Calculated properties

- HfGeO₄ (I4₁/amd, tetragonal): GW (G0W0@r2SCAN) computed widest band gap in the vicinity of the Fermi level 6.631 eV, computed HOMO-LUMO gap 6.631 eV
- Hf5TiN6 (R32), Pb substituting for Hf (site 1 of 2), 1 in 20: SOGGA11 mean density of states in a window of roughly ±0.4 eV centred on EF 0.282 states/eV per atom
- BaCaSn₂O₆ (Pmn2₁, orthorhombic), neutral Sn monovacancy (V_Sn), supercell of 40 atoms: HISS computed HOMO-LUMO gap 1.449 eV, total magnetic moment per cell 4 μ_B, maximum local spin moment 0.799 μ_B
- LaY₂Mn₄Sn₄ (Immm, orthorhombic): r2SCAN meta-GGA formation energy from the elements -0.52 eV/atom
- TiTa3Co8 (P-4m2), Sn substituting for Ta (next to 12 Co and 4 Ta), 1 in 6: r2SCAN+rVV10 mean density of states in a window of roughly ±0.4 eV centred on EF 1.032 states/eV per atom, spin polarisation near the Fermi level -6.82 %, total magnetic moment per cell 21.19 μ_B, maximum local spin moment 1.520 μ_B
- Ir₂SbAsS₂ (P2₁, monoclinic): rSCAN (remark: doubtful: it includes the strain energy of another functional's geometry) formation energy from the elements -0.61 eV/atom
- KLaTi₂O₆ (Imm2, orthorhombic), Ca on the La site (Ca_La), site fraction 1/4: HSE06 hybrid DFT (remark: doubtful: the k-mesh, or the interpolation on it, may be too coarse) computed widest band gap in the vicinity of the Fermi level 3.395 eV
- HNiOCl(112̄0) surface (P6₃mc, hexagonal), 8.3 Å thick: r2SCAN meta-GGA electron affinity χ 4.90 eV
- RaAs2O6 (P-31m), (10-11) surface, 10.4 Å film: HISS computed min. direct gap 5.794 eV
- MoPd₄ (I4/m, tetragonal), neutral antisite Mo on the Pd sublattice (Mo_Pd), Mo-rich case, periodic cell with 30 atoms: r2SCAN+D3(BJ) formation enthalpy 0.51 eV
- TiRuSi (Pnma, orthorhombic), Ge on the Si site (Ge_Si), site fraction 1/8: r2SCAN+rVV10 (remark: doubtful: it includes the strain energy of another functional's geometry) substitution energy 0.64 eV
- ZrOsAs (P31m, trigonal), Al on the As site (Al_As) (next to 6 Os and 3 Zr), site fraction 1/9: DFT (PBEsol) (remark: doubtful: the cells may differ in a second way, such as a distortion that only some of them made, so their differences needn't come from the stated change) mean density of states in a window of roughly ±0.4 eV centred on EF 0.469 states/eV per atom
- TaNbC(112̄0) surface (P3m1, trigonal), 6.2 Å thick: SevenNet-0 (machine-learned potential) surface energy 2.96 J/m^2
- Nb₆VAl (Pm3̄, cubic), Mo on the vanadium site (Mo_V), site fraction 1/4: PET-OMat-S (machine-learned potential) substitution energy -0.19 eV
- Ir₂Sn₃(100) surface (C2/c, monoclinic), 9.9 Å thick: HSE06 hybrid DFT mean density of states in a window of roughly ±0.2 eV centred on EF 0.312 states/eV per atom
- Ga₇P₂As₅ (Cm, monoclinic), neutral antisite As on the P sublattice (As_P) (site 2 of 2), 28-atom supercell, referenced to the pure elements: PET-OMat-S (machine-learned potential) formation enthalpy 0.16 eV
- TaW₃S₃Se₅ (Pm, monoclinic): r2SCAN+D3(BJ) mean density of states in a window of roughly ±0.4 eV centred on EF 0.280 states/eV per atom
- Ti₃C₂O (C2/m, monoclinic), neutral C monovacancy (V_C) (site 3 of 3), 36-atom supercell, referenced to the pure elements: r2SCAN+D3(BJ) formation enthalpy 2.28 eV
- LaRhAsO(100) surface (P4/nmm, tetragonal), 8.2 Å thick: DFT (PBEsol) mean density of states in a window of roughly ±0.2 eV centred on EF 0.224 states/eV per atom
- BaRh2P2 (I4/mmm), neutral Ba vacancy, 25-atom cell: r2SCAN meta-GGA mean density of states in a window of roughly ±0.4 eV centred on EF 0.596 states/eV per atom
- Mo₂Se₃Te (C2/m, monoclinic): rVV10 bulk modulus K 46 GPa
- Nb₅Mo₃(110) surface (P4/mmm, tetragonal), 4.5 Å thick: r2SCAN meta-GGA nearest-neighbor distance averaged over all atoms 2.590 Å, slab thickness d between the centres of the outermost atoms 2.163 Å, min. internuclear distance 2.582 Å
- BaPtPd2Ga4 (R-3m), In substituting for Ga (13-fold site), 1 in 16: GAM (remark: doubtful: it includes the strain energy of another functional's geometry) substitution energy 0.59 eV
- AcZnAsO (P4/nmm, tetragonal): DFT (PBEsol) bulk modulus K 72 GPa
- HgZn5Se3Te3 (P3m1), neutral Se vacancy (site 3 of 3), 36-atom cell: HSE06 hybrid DFT mean outward relaxation of the nearest neighbours around the defect -0.364 Å, maximum host-atom displacement Δr_max 0.650 Å
- SiO₂ (Ibam, orthorhombic), vanadium on the Si site (site 2 of 2), site fraction 1/12: r2SCAN meta-GGA total magnetic moment per cell 1 μ_B, maximum local spin moment 0.789 μ_B
- HfPd9Zn2 (P4/mmm), Pt substituting for Pd (site 2 of 4), 1 in 36: MACE-MPA-0 (machine-learned potential) substitution energy -0.10 eV
- Y₆SbTe₃S₂ (C2/m, monoclinic), neutral Te monovacancy (V_Te) (site 1 of 2), supercell of 36 atoms: r2SCAN+SOC mean density of states in a window of roughly ±0.4 eV centred on EF 0.437 states/eV per atom
- Hg5SeTe4 (I-4), Au substituting for Hg (next to 4 Te), 1 in 15: PET-OMat-S (machine-learned potential) substitution energy 0.36 eV
- Ag₂ClBr(010) surface (Fmm2, orthorhombic), 17.7 Å thick: PBEsol+D3(BJ) (remark: doubtful: it includes the strain energy of another functional's geometry) surface energy 0.18 J/m^2
- YAg₂Al(110) surface (Fm3̄m, cubic), 7.1 Å thick: HSE06 hybrid DFT (remark: doubtful: it includes the strain energy of another functional's geometry) surface energy 1.11 J/m^2
- HfSnS₃Se (P3m1, trigonal), P on the S site (P_S) (site 4 of 6), site fraction 1/18: BEEF-vdW total magnetic moment per cell 0.997 μ_B, maximum local spin moment 0.299 μ_B